Simulation summary

[HSE06 on r2SCAN geometries] amorphous gallium-zinc oxide (2:1 Ga:Zn), Ga atom (bonded to 4 O; 1.72 Å from the defect) at an O vacancy with two H 3.4 and 5.8 Å away (charge +2; as one H on metal and a hydroxyl; the missing O was bonded to 2 Ga and 1 Zn; the metals nearest to the vacant site are Ga at 1.7 Å, Ga at 2.0 Å, Zn at 2.2 Å, Ga at 3.3 Å and Zn at 3.4 Å) (remark: such values missed their lab check; a learned potential made the glass; includes a lasting rearrangement of the glass): ⁷¹Ga quadrupolar coupling constant C_Q = -20.9 MHz
[DFT (r2SCAN)] amorphous indium-gallium oxide (1:1 In:Ga), Ga atom (bonded to 4 O; 2.63 Å from the defect) at an O vacancy with one H 3.2 Å away (charge -1; as H on metal; the missing O was bonded to 1 In and 2 Ga; the metals nearest to the vacant site are In at 1.7 Å, Ga at 1.7 Å, Ga at 2.2 Å, Ga at 2.6 Å and Ga at 3.5 Å) (remark: such values missed their lab check; a learned potential made the glass; metals trap two of the electrons, and in HSE06 such forms are almost never as stable as charge +1; includes a lasting rearrangement of the glass): ⁷¹Ga quadrupolar coupling constant C_Q = -15.1 MHz, quadrupolar asymmetry parameter ηQ = 0.75
[HSE06 on r2SCAN geometries] amorphous In-Ga oxide (In:Ga = 1:2), Ga atom (bonded to 5 O; 2.91 Å from the defect) at an O vacancy holding two H (charge +2; as one H on metal and a hydroxyl; the missing O was bonded to 2 In and 1 Ga; nearest metals Ga at 1.9 Å, In at 2.3 Å, In at 2.4 Å, In at 3.4 Å and Ga at 3.5 Å) (remark: such values missed their lab check; a learned potential made the glass; includes a lasting rearrangement of the glass; the sign means little, as η is near 1): ⁷¹Ga quadrupolar coupling constant C_Q = 20.0 MHz
[DFT (r2SCAN)] amorphous gallium-zinc oxide (1:1 Ga:Zn), Ga atom (bonded to 5 O; to 4 O without the defect; 3.22 Å from the defect) at interstitial H (charge -1; as a hydroxyl; nearest metals Ga at 2.4 Å, Ga at 2.6 Å, Zn at 2.7 Å, Ga at 2.8 Å and Ga at 2.8 Å) (remark: such values missed their lab check; a learned potential made the glass; metals trap two of the electrons; the sign means little, as η is near 1): ⁷¹Ga quadrupolar coupling constant C_Q = 17.0 MHz, quadrupolar asymmetry parameter ηQ = 0.94
[HSE06 on r2SCAN geometries] amorphous Ga₂O₃, Ga atom (bonded to 4 O; 3.26 Å from the defect) at an O vacancy holding two H (charge +2; as one H on metal and a hydroxyl; the missing O was bonded to 3 Ga; nearest metals Ga at 1.8 Å, Ga at 1.8 Å, Ga at 2.3 Å, Ga at 2.9 Å and Ga at 3.3 Å) (remark: such values missed their lab check; a learned potential made the glass): ⁷¹Ga quadrupolar coupling constant C_Q = 15.0 MHz
[DFT (r2SCAN)] amorphous In-Ga oxide (In:Ga = 2:1), Ga atom (bonded to 4 O; 3.52 Å from the defect) at an O vacancy holding one H (charge +1; as H on metal; the missing O was bonded to 1 In and 2 Ga; nearest metals Ga at 1.9 Å, Ga at 2.5 Å, In at 2.6 Å, In at 2.9 Å and Ga at 3.6 Å) (remark: such values missed their lab check; a learned potential made the glass): ⁷¹Ga quadrupolar coupling constant C_Q = 16.1 MHz, quadrupolar asymmetry parameter ηQ = 0.57
[DFT (r2SCAN)] a-InGaZnO (In:Ga:Zn = 1:3:2), Ga atom (bonded to 4 O at 1.80 to 1.86 Å) (the higher in coupling of 2 such), quenched, defect-free, sample ID 6 (remark: such values missed their lab check; a learned potential made the glass): ⁷¹Ga quadrupolar coupling constant C_Q = 7.5 MHz, quadrupolar asymmetry parameter ηQ = 0.78
[DFT (r2SCAN)] amorphous In-Ga-Zn oxide (In:Ga:Zn = 1:4:1), Ga atom (bonded to 4 O; 2.67 Å from the defect) at interstitial H (charge -1; as a hydroxyl; nearest metals Ga at 2.5 Å, Zn at 2.5 Å, Ga at 2.5 Å, Ga at 2.5 Å and Ga at 2.7 Å) (remark: such values missed their lab check; a learned potential made the glass; metals trap two of the electrons, and in HSE06 such forms are almost never as stable as charge +1; includes a lasting rearrangement of the glass): ⁷¹Ga quadrupolar coupling constant C_Q = 16.1 MHz, quadrupolar asymmetry parameter ηQ = 0.29